We ran PBEsol on Si: the Si(001) surface with 1 N and 1 H added, and 3 Si removed, structure 040bfa and found that its energy change from the start is -0.68 eV. We ran r2SCAN on HfO2: monoclinic HfO2 with 1 O and 3 H added, in charge state −1, structure 9beda6 and found that its energy change from the start is -2.50 eV. When SiO2: α-quartz with 2 C and 1 N added, and 2 O removed, in charge state +1, structure d764ed is calculated with r2SCAN, the energy change from the start is -6.10 eV. When SiC: 4H-SiC with 1 C, 1 N and 1 O added, and 2 Si removed, structure 439310 is calculated with r2SCAN, the energy change from the start is -14.61 eV. We ran PBEsol on ZrO2: monoclinic ZrO2 with 1 N and 3 H added, and 2 O removed, in charge state +2, structure cf0095 and found that its energy change from the start is -0.63 eV. We ran PBEsol on InSe: monolayer InSe with 2 O added and 1 Se removed, structure 4953d4 and found that its energy change from the start is -0.69 eV. When Al2O3: α-Al2O3 with 1 C, 2 O and 2 H added, and 1 Al removed, in charge state −1, structure e7ac86 is calculated with PBEsol, the energy change from the start is -2.80 eV. We ran r2SCAN on Cu: the Cu(111) surface with 1 Cl, 2 O and 1 H added, structure 870d89 and found that its energy change from the start is -0.89 eV. We ran r2SCAN on GaN: GaN with 1 C, 1 Si and 2 H added, and 1 Ga removed, in charge state +2, structure 075f81 and found that its energy change from the start is -4.42 eV. We ran r2SCAN on Ge: the Ge(001) surface with 3 O and 1 P added, structure 2a9f49 and found that its energy change from the start is -0.49 eV.